First-principles data

| Compound | Symmetry | Case | Method | Remark | Result |
|---|---|---|---|---|---|
| Sr2Ni3 | No. 164 | - | PBEsol | - | calculated energy band gap 0.00 eV |
| Mn2Ir | No. 12 | - | PBEsol | - | mean atomic volume 11.7 Å^3/atom |
| Ga2AlAs3 | C222 | - | PET-OMat-S (machine-learned potential) | - | G_Hill 39.45 GPa; Hill Young's modulus EH 97.59 GPa; νH 0.237; empirically predicted hardness HV 5.957 GPa; polycrystalline longitudinal sound velocity 5.008 km s⁻¹; transverse elastic wave velocity in the polycrystal 2.940 km s⁻¹ |
| BaPt2P | No. 141 | - | HSE06 | without LO-TO splitting | top zone-centre optical mode 499 1/cm |
| PdAuAg2In6 | No. 3 | - | optB86b-vdW | doubtful: it includes the strain energy of another functional's geometry | E_form -0.07 eV/atom |
| MgLuPd4In2 | No. 166 | +1.5% uniaxial deformation along [0001], cell otherwise fixed | LDA (VWN) | - | calculated energy band gap 0.00 eV |
| Hf6PtAl2 | No. 189 | +1.6% uniaxial deformation along [1-100], cell otherwise fixed | rev-vdW-DF2 | - | density of electronic states g(E) within roughly 0.2 eV on either side of the Fermi level 0.886 states/eV per atom |
| CsNa2As | Pmmn | - | M05-2X | - | calculated min. direct gap 2.646 eV |
| MnCo7 | No. 187 | - | PBEsol | doubtful | mean atomic volume 10.3 Å^3/atom |
| Sr2NI | No. 166 | - | PET-OMat-S (machine-learned potential) | - | G_Hill 24.29 GPa; Hill Young's modulus EH 60.67 GPa; stiffness matrix element C11 81.06 GPa; stiffness matrix element C12 25.96 GPa; stiffness matrix element C13 18.95 GPa; stiffness matrix element C33 73.43 GPa |
| MgFePd6 | No. 107 | - | BEEF-vdW | doubtful: it includes the strain energy of another functional's geometry | E_form -0.27 eV/atom |
| Ba6HfSn3O14 | No. 38 | - | r2SCAN | doubtful | directional harmonic mean hole mass ⟨1/mh*⟩⁻¹ 1.502 mₑ |
| NiAuPd3In | P-6m2 | - | PBEsol+SOC | doubtful: the average over energy may be far from the value at the Fermi level itself, and can even change the other way | density of electronic states g(E) within roughly 0.2 eV on either side of the Fermi level 0.522 states/eV per atom |
| CaCdZnSe3 | No. 44 | - | HLE17 | - | electron effective mass 0.25 mₑ |
| PN2Cl5 | No. 1 | - | HSE06+D3 | - | maximum first-shell N–neighbour separation r_max 1.102 angstrom |
| V2Sn3Se10 | No. 12 | - | r2SCAN+D3(BJ) | - | mean atomic volume 24.3 Å^3/atom |
| In6AlSb7 | No. 160 | uniaxially strained by +0.75% along [1-100] | r2SCAN | - | avg. transverse strain εT -0.193 % |
| HfCuSn | No. 194 | - | RPA@r2SCAN | - | E_form -0.31 eV/atom |
| Mg4Co | Ibam | - | HSE06 | - | density of electronic states g(E) within roughly 0.2 eV on either side of the Fermi level 0.340 states/eV per atom; spin polarization P close to the Fermi level -14.66 %; highest spin moment of any atom 1.653 Bohr magnetons |
| TiAgGe2 | No. 129 | - | r2SCAN | - | volumetric mass density 7.548 g cm⁻³; nearest-neighbor distance averaged over all atoms 2.700 angstrom; a 3.768 angstrom; lattice parameter c 9.327 angstrom; avg. NN distance at the Ti site (12 neighbors) 2.914 angstrom |
| CaMoF6 | No. 225 | - | LAK | - | net magnetic moment μ 0.25 μB/atom |
| RbPtO6I | No. 149 | - | PBEsol | - | volumetric mass density 5.619 g cm⁻³; nearest-neighbor distance averaged over all atoms 2.041 angstrom; a 5.201 angstrom; lattice parameter c 6.351 angstrom; avg. NN distance at the Rb site (6 neighbors) 2.845 angstrom |
| Cu7Sb | No. 225 | - | r2SCAN | - | calculated energy band gap 0.00 eV |
| CuHg2InS4 | Cm | -2.4% biaxial strain in the (100) plane | N12 | - | mean atomic volume 22.5 Å^3/atom |